Co(0001) surface with a cyclopentadienyl adlayer, surface cell area 1.33 nm²
functional: rev-vdW-DF2
work function (3.0 per nm²): 3.59 eV
mean Bader charge per adsorbate (3.0 per nm²): -0.60 e

adlayer of tmeda on Al/Co-terminated CoAl(110), 0.91 nm² cell, tmeda: tetramethylethylenediamine
functional: rev-vdW-DF2
work function (1.1 per nm²): 3.34 eV
mean Bader charge per adsorbate (1.1 per nm²): -0.02 e
work function (2.2 per nm²): 3.19 eV
mean Bader charge per adsorbate (2.2 per nm²): -0.14 e

F-covered Pt(111) surface (atomic F adlayer), surface cell area 1.29 nm²
functional: rev-vdW-DF2
work function (0.8 per nm²): 6.28 eV
mean Bader charge per adsorbate (0.8 per nm²): -0.55 e
work function (2.3 per nm²): 6.89 eV
mean Bader charge per adsorbate (2.3 per nm²): -0.53 e
work function (4.7 per nm²): 7.41 eV
mean Bader charge per adsorbate (4.7 per nm²): -0.52 e

columbium (Nb) in #229, freestanding [111]-oriented nanowire, 1.24 nm in diameter,, 19-atom repeat unit
functional: RPBE on rescaled r²SCAN geometries
remark: this method missed its lab check on elements' work functions
work function: 3.93 eV

ruthenium monosilicide (RuSi) in #221, substrate-free layer, 1.02 nm thick, parallel to the (100) plane, 7 atomic planes, top and bottom surfaces terminated by silicon
functional: PBEsol on rescaled r²SCAN geometries
remark: this method missed its lab check on elements' work functions
work function: 5.18 eV

clean CoSi2(111) surface with Si-Co-Si trilayer termination, full inhibitor layer of (dimethylamino)trimethylsilane (bound by SiMe3(NMe2) → SiC5H14N* + H*), 2.7 molecules per nm² in a 1.10 nm² surface cell
functional: r²SCAN+rVV10
work function: 3.86 eV

NH2 adsorbed on Cu(111), surface cell area 0.9 nm²
functional: rev-vdW-DF2
remark: a forced packing, past saturation
work function (14.4 per nm²): 4.28 eV
mean Bader charge per adsorbate (14.4 per nm²): -0.38 e

initially bare Mo(110), after adsorbing 14.3 H per nm², 0.84 nm² cell
functional: rev-vdW-DF2//r²SCAN+rVV10
remark: r2SCAN+rVV10 missed its lab check on level shifts
work function: 4.86 eV
change in work function from the unmodified surface: 0.09 eV

Os in P63/mmc, free-standing 0.22 nm thick (0001) film, 1 atomic layer
functional: PBEsol on rescaled r²SCAN geometries
remark: this method missed its lab check on elements' work functions; the relaxation wasn't fully converged
work function: 6.00 eV

CHC adsorbed on Ir(111), surface cell area 1.03 nm²
functional: rev-vdW-DF2
remark: the surface itself rearranges; at best metastable in rev-vdW-DF2; lies above a mixture of thinner and denser layers in rev-vdW-DF2
work function (7.8 per nm²): 4.28 eV
mean Bader charge per adsorbate (7.8 per nm²): -0.41 e

pseudomorphic Rh/Ti(0001), 2 atomic layers
functional: r²SCAN+rVV10
remark: the slab's magnetism may be an artefact
work function: 4.98 eV
shortest distance from the first layer to substrate Ti: 2.56 Å
magnitude of the top layer's Hirshfeld spin moment per atom: 1.35 μB
top layer's d-band centre relative to the Fermi level: -1.47 eV

an adlayer of CH3 on W(110), 1.14 nm² cell
functional: rev-vdW-DF2
remark: at best metastable in rev-vdW-DF2; a forced packing, past saturation
work function (14.1 per nm²): 4.01 eV
mean Bader charge per adsorbate (14.1 per nm²): -0.46 e

PtAl in P213, free-standing 0.98 nm thick (100) film, 8 atomic layers, both faces Al/Pt-terminated and cut 0.92 Å above the next Al/Pt layer
functional: r²SCAN
remark: this method missed its lab check on elements' work functions
work function: 4.53 eV

layer of adsorbed CO on β-Mo2N(001) with mixed Mo/N termination, surface cell area 1.08 nm²
functional: rev-vdW-DF2
remark: a forced packing, past saturation
work function (15.7 per nm²): 6.42 eV
mean Bader charge per adsorbate (15.7 per nm²): -0.51 e

clean RuAl(110) surface after uptake of 12.0 F atoms/nm², 1.00 nm² surface cell
functional: r²SCAN+rVV10
remark: a rebuilt layer, which a real surface needn't reach; r2SCAN+rVV10's magnetism here may be an artefact; this method missed its lab check on level shifts
work function: 5.19 eV
change in work function from the unmodified surface: 0.36 eV

pseudomorphic Zr on V(100), 2 monolayers
functional: r²SCAN+rVV10
remark: the slab's magnetism may be an artefact
work function: 4.19 eV
shortest distance from the first layer to substrate V: 2.97 Å
magnitude of the top layer's Hirshfeld spin moment per atom: 0.54 μB
top layer's d-band centre relative to the Fermi level: 1.56 eV

copper dialuminide (CuAl2) in #140, substrate-free layer, 0.71 nm thick, parallel to the (110) plane, atomic layers: 7, termination: Al on Cu (both surfaces), as-cut outer layer spacing: 0.77 Å
functional: PBEsol on rescaled r²SCAN geometries
remark: this method missed its lab check on elements' work functions
work function: 4.52 eV

TiAl in P4/mmm, free-standing 0.95 nm diameter [001] nanowire, indices of the four-atom cell, 18 atoms per repeat, as Al9Ti9
functional: r²SCAN
remark: this method missed its lab check on elements' work functions; magnetic here, unlike the bulk, perhaps spuriously
work function: 3.81 eV

pseudomorphic Cu/Ni(110), 2 atomic layers
functional: r²SCAN+rVV10
work function: 4.44 eV
shortest distance from the first layer to substrate Ni: 2.50 Å
Bader charge per atom of the first layer: -0.01 e
magnitude of the top layer's Hirshfeld spin moment per atom: 0.02 μB
top layer's d-band centre relative to the Fermi level: -2.43 eV

atomic P adsorbed on Si-terminated RhSi(011) (MnP structure type, axes b < a < c), surface cell area 1.58 nm²
functional: rev-vdW-DF2
remark: lies above a mixture of thinner and denser layers in rev-vdW-DF2
work function (5.1 per nm²): 5.00 eV
mean Bader charge per adsorbate (5.1 per nm²): -0.34 e

pseudomorphic Nb/Pt(111), 3 atomic layers
functional: r²SCAN+rVV10
remark: the slab's magnetism may be an artefact
work function: 5.06 eV
shortest distance from the first layer to substrate Pt: 2.75 Å
Bader charge per atom of the first layer: 0.48 e
magnitude of the top layer's Hirshfeld spin moment per atom: 0.00 μB
top layer's d-band centre relative to the Fermi level: 0.83 eV

clean (0001) surface of ruthenium, full inhibitor layer of dichlorodimethylsilane (bound by SiMe2Cl2 → SiC2H5Cl2* + ½ H2), 2.5 molecules per nm² in a 1.57 nm² surface cell
functional: r²SCAN+rVV10
remark: a denser layer of further products may form; a molecule has in effect broken
work function: 3.64 eV

NiAl in Pm-3m, free-standing 0.74 nm thick (111) film, 9 atomic layers, both faces Al-terminated, with 7.1 Cl atoms/nm² adsorbed in an ordered layer on the top face
functional: RPBE on rescaled r²SCAN geometries
remark: this method missed its lab check on elements' work functions
work function (mean of the top and bottom faces): 5.13 eV

titanium disilicide (TiSi2) in #70, substrate-free layer, 0.21 nm thick, parallel to the (001) plane, 1 monolayer, setting with a shortest and c longest
functional: RPBE on rescaled r²SCAN geometries
remark: this method missed its lab check on elements' work functions
work function: 4.00 eV

pseudomorphic W/Ta(100), 2 atomic layers
functional: r²SCAN+rVV10
work function: 4.13 eV
shortest distance from the first layer to substrate Ta: 2.86 Å
Bader charge per atom of the first layer: -0.25 e
magnitude of the top layer's Hirshfeld spin moment per atom: 0.49 μB
top layer's d-band centre relative to the Fermi level: 0.09 eV

Ni(100) + 12.5 N/nm² (adsorbed on the bare surface), 0.96 nm² surface cell
functional: rev-vdW-DF2//r²SCAN+rVV10
remark: a lower structure may exist; a rebuilt layer, which a real surface needn't reach; its electronic state is in doubt; r2SCAN+rVV10 missed its lab check on level shifts; the slab may be too thin
work function: 5.05 eV
change in work function from the unmodified surface: -0.14 eV

gold (Au) in #225, freestanding [111]-oriented nanowire, 0.47 nm in diameter,, 7-atom repeat unit
functional: r²SCAN
remark: this method missed its lab check on elements' work functions
work function: 5.38 eV

pseudomorphic Al on Zr(0001), 2 monolayers
functional: r²SCAN+rVV10
remark: the slab's magnetism may be an artefact
work function: 4.59 eV
shortest distance from the first layer to substrate Zr: 2.99 Å
magnitude of the top layer's Hirshfeld spin moment per atom: 0.00 μB

N-terminated ε-TaN(10-11) covered with atomic oxygen, surface cell area 1.12 nm²
functional: rev-vdW-DF2
remark: the surface itself rearranges; may be far too high, as forms that rebuild the surface were set aside
work function (17.9 per nm²): 6.27 eV
mean Bader charge per adsorbate (17.9 per nm²): -0.98 e

single Pd atom on free-standing graphene with a single C vacancy (biaxial tension, 6%), adatom at its adsorption site, supercell with 71 sheet atoms
functional: r²SCAN+rVV10
work function (on the atom's side): 4.44 eV

niobium monoarsenide (NbAs) in #109, substrate-free layer, 1.18 nm thick, parallel to the (001) plane, thickness: 8 atomic layers, termination: asymmetric (Nb on top), adsorbate: O (ordered, top side only), coverage: 8.3 atoms/nm²
functional: r²SCAN
remark: this method missed its lab check on elements' work functions
work function (mean of the top and bottom faces): 5.29 eV

TiSi in Pnma, free-standing 0.5 nm thick (001) film, 8 atomic layers, both faces Si/Ti-terminated and cut 1.13 Å above the next Si/Ti layer
functional: RPBE on rescaled r²SCAN geometries
remark: this method missed its lab check on elements' work functions
work function: 3.95 eV